r²SCAN+rVV10 run on rhombohedral BaBiO₃, +0.75% biaxial strain in the (11-20) plane finished: average of the two in-plane principal stresses (tension taken as positive) = 0.617 GPa
HSE06 run on As1 Ga1 In1 N1 [No. 160], -2% biaxial strain in the (0001) plane finished: average of the two in-plane principal stresses (tension taken as positive) = -3.699 GPa
TPSSh run on zinc-blende HgSe [F-43m], +2% biaxial strain in the (110) plane finished: average of the two in-plane principal stresses (tension taken as positive) = 1.442 GPa
SCAN+rVV10 run on α-SnS [Pnma], -1.5% biaxial strain in the (001) plane finished: average of the two in-plane principal stresses (tension taken as positive) = -0.512 GPa
mBEEF run on Ge5 Si3 [No. 8], +2% biaxial strain in the (010) plane finished: average of the two in-plane principal stresses (tension taken as positive) = 3.333 GPa
r2SCAN run on O6 Sc2 Sr3 [No. 139], +2.4% biaxial strain in the (001) plane, other dimensions held finished: average of the two in-plane principal stresses (tension taken as positive) = 6.078 GPa
HSE06 run on Nb2 W5 [No. 166], -0.5% biaxial strain in the (0001) plane (remark: doubtful: differences from other cells or methods may come from unequal k-meshes, smearings or other settings) finished: average of the two in-plane principal stresses (tension taken as positive) = -2.074 GPa
HSE06 run on Ag3 As11 [No. 8], -2% biaxial strain in the (001) plane (remark: doubtful: a label or description may not fit the structure that was computed) finished: average of the two in-plane principal stresses (tension taken as positive) = -1.460 GPa
HSE06 run on Ag10InSn [C2/m], +1.5% biaxial strain in the (001) plane finished: average of the two in-plane principal stresses (tension taken as positive) = 0.772 GPa
HSE06 run on La2FeAlO6 [I4/m], +3% biaxial strain in the (001) plane, other dimensions held (remark: not the ground state) finished: average of the two in-plane principal stresses (tension taken as positive) = 10.64 GPa
r2SCAN run on Heusler Fe₂GaV, -2.25% biaxial strain in the (001) plane finished: average of the two in-plane principal stresses (tension taken as positive) = -11.00 GPa
r2SCAN run on B7P2As3Sb2 [R3m], +2.4% biaxial strain in the (11-20) plane finished: average of the two in-plane principal stresses (tension taken as positive) = 7.572 GPa
r2SCAN run on In4 N2 P1 Sb1 [No. 156], -3% biaxial strain in the (0001) plane finished: average of the two in-plane principal stresses (tension taken as positive) = -3.621 GPa
PET-OMat-S (machine-learned potential) run on WRu3Al2 [P4/mmm], -1% biaxial strain in the (100) plane finished: average of the two in-plane principal stresses (tension taken as positive) = -3.165 GPa
LDA run on Ge1 Mg1 O3 [No. 11], +2.4% biaxial strain in the (001) plane finished: average of the two in-plane principal stresses (tension taken as positive) = 6.067 GPa
WC run on B2 Ga1 P3 [No. 156], -1.6% biaxial strain in the (0001) plane (remark: doubtful: the k-mesh, or the interpolation on it, may be too coarse) finished: average of the two in-plane principal stresses (tension taken as positive) = -3.541 GPa
Vashishta (force field) run on O2 Si1 [No. 14], +1.5% biaxial strain in the (100) plane, other dimensions held finished: average of the two in-plane principal stresses (tension taken as positive) = 1.067 GPa
r2SCAN run on Ge7 Si1 Sn4 [No. 156], -3% biaxial strain in the (0001) plane, other dimensions held finished: average of the two in-plane principal stresses (tension taken as positive) = -4.843 GPa
r2SCAN run on S2 Te1 Zn3 [No. 24], +3% biaxial strain in the (001) plane, other dimensions held finished: average of the two in-plane principal stresses (tension taken as positive) = 4.171 GPa
r²SCAN+rVV10+SOC run on As2 Ge1 Te4 [No. 166], +2.4% biaxial strain in the (0001) plane finished: average of the two in-plane principal stresses (tension taken as positive) = 2.103 GPa
TM run on Br1 F6 Rb1 [No. 166], -1.5% biaxial strain in the (10-10) plane finished: average of the two in-plane principal stresses (tension taken as positive) = -0.870 GPa
r2SCAN run on Ba3 Lu4 O9 [No. 155], +2% biaxial strain in the (0001) plane, other dimensions held finished: average of the two in-plane principal stresses (tension taken as positive) = 5.382 GPa
r2SCAN run on Ge2 Hf1 Ni2 Pd1 [No. 99], +2% biaxial strain in the (001) plane finished: average of the two in-plane principal stresses (tension taken as positive) = 2.317 GPa
PBEsol run on Mo1 O8 V2 [No. 35], -2% biaxial strain in the (001) plane (remark: doubtful: two programs disagree under PBEsol) finished: average of the two in-plane principal stresses (tension taken as positive) = -5.384 GPa
rVV10 run on SnMo2S5Se [Cm], -3% biaxial strain in the (001) plane, other dimensions held finished: average of the two in-plane principal stresses (tension taken as positive) = -4.110 GPa
HISS run on body-centered cubic Na, -2.25% biaxial strain in the (111) plane (remark: doubtful: differences from other cells or methods may come from unequal k-meshes, smearings or other settings) finished: average of the two in-plane principal stresses (tension taken as positive) = -0.445 GPa
PBEsol run on bixbyite In₂O₃, +3% biaxial strain in the (111) plane, other dimensions held finished: average of the two in-plane principal stresses (tension taken as positive) = 9.119 GPa
r2SCAN run on O6 Sr1 W2 [No. 12], -1.5% biaxial strain in the (001) plane, other dimensions held finished: average of the two in-plane principal stresses (tension taken as positive) = -5.634 GPa
r2SCAN run on MgCd4O5 [I4/m], +2% biaxial strain in the (100) plane, other dimensions held finished: average of the two in-plane principal stresses (tension taken as positive) = 5.971 GPa
r²SCAN+rVV10 run on O3 W1 [No. 113], -1.5% biaxial strain in the (100) plane finished: average of the two in-plane principal stresses (tension taken as positive) = -0.552 GPa
PBEsol run on S5 Se1 Sr6 [No. 12], +2.25% biaxial strain in the (001) plane, other dimensions held finished: average of the two in-plane principal stresses (tension taken as positive) = 2.461 GPa
PBEsol run on Cu5 Ni1 Pt2 [No. 139], +2% biaxial strain in the (100) plane, other dimensions held finished: average of the two in-plane principal stresses (tension taken as positive) = 8.282 GPa